copper silver tungsten sulfide CuAgWS4 (space group I222) by rVV10 => ΔHf -0.5 eV per atom
RbBeCl3 (space group Cmc21) by r2SCAN+D4 => ΔHf -2.0 eV per atom
RuCuP (space group F-43m) by PET-OMAD-S (machine-learned potential) => ΔHf -0.3 eV per atom
Ti2CoIr3 intermetallic (space group R-3m) by DFT-LDA (remark: doubtful: it includes the strain energy of another functional's geometry) => ΔHf -0.4 eV per atom